First-principles data

Within rev-vdW-DF2, an ordered monolayer of the thiol C11H24S (R-SH → RS* + H*, R = undecyl, H* on a surface anion) on unmodified HfO$_2$(-111) in the monoclinic phase (remark: not checked against measurements; a small difference, which magnifies errors; at one density or more, protons moved, so the layer isn't quite the equation's product) is found to have a differential reaction energy per molecule from 2.29 to 4.58 molecules/nm² (negative = favorable) of -1.6 eV.

Within BEEF-vdW on rev-vdW-DF2 geometries, an ordered monolayer of the thiol C8H18S (R-SH → RS* + ½ H2, R = octyl) on pristine (110) facet of W (remark: not checked against measurements; a small difference, which magnifies errors) is found to have a differential reaction energy per molecule from 3.54 to 4.04 molecules/nm² (negative = favorable) of -2.4 eV and a differential reaction energy per molecule from 4.04 to 4.72 molecules/nm² (negative = favorable) of -2.2 eV.